Simulation summary

At the HSE06 on r2SCAN geometries level, Pd on Si's site at the 90° Shockley partial in Si (space group Fd-3m) (Burgers vector 1/6⟨112⟩, line along ⟨110⟩, glide plane (111), core structure: glide set, with the single-period reconstruction, one defect per 15.4 Å of line) (remark: not checked against measurements) shows a ground-state charge of the core-segregated defect with E$_F$ at the middle of the band gap of 0.00 e, a stable q (bulk site, E$_F$ − E$_V$ = E$_g$/2) of 0.00 e, a charge transition level ε(0/-1) at the dislocation core, relative to the bulk VBM of 0.88 eV, a charge transition level ε(+2/+1) in the bulk, relative to the VBM of 0.07 eV, a charge transition level ε(+1/0) in the bulk, relative to the VBM of 0.36 eV and a charge transition level ε(0/-1) in the bulk, relative to the VBM of 0.87 eV. According to DD-PBE0, O_i in a-In-Ga-O (In:Ga = 1:5) (remark: a learned potential made the glass; not checked against measurements, and a related check on crystals missed) has a σ[ε(0/-2)], site-to-site of 0.19 eV. At the rev-vdW-DF2 level, an ordered monolayer of the carboxylic acid C12H22O2 (R-COOH → RCOO* + ½ H2, R = undec-10-enyl) on clean Rh(111) (1-molecule cell, 5.36 molecules/nm²) (remark: this kind of calculation missed its lab check; such changes were mostly too negative) shows a Φ$_{coated}$ − Φ$_{uncoated}$ of -1.40 eV. According to r2SCAN molecular dynamics, the Al PKA in AlSb (space group No. 216) (single 18.8 eV recoil along [-1 -0.72 0.65] in a 144-atom cell at 0 K, 4-fold Sb coordination, launched 11° from the vector to a bonded neighbour, initial line of flight passing 0.5 Å from the Sb atom 2.6 Å ahead) has a primary knock-on atom (PKA) kinetic energy E$_k$ at a simulation time of 37.23 fs of 1.68 eV, a primary knock-on atom (PKA) kinetic energy E$_k$ at a simulation time of 53.48 fs of 4.80 eV, a primary knock-on atom (PKA) kinetic energy E$_k$ at a simulation time of 80.61 fs of 4.01 eV, a primary knock-on atom (PKA) kinetic energy E$_k$ at a simulation time of 119.95 fs of 3.67 eV, a primary knock-on atom (PKA) kinetic energy E$_k$ at a simulation time of 182.78 fs of 1.53 eV and a primary knock-on atom (PKA) kinetic energy E$_k$ at a simulation time of 273.4 fs of 0.07 eV.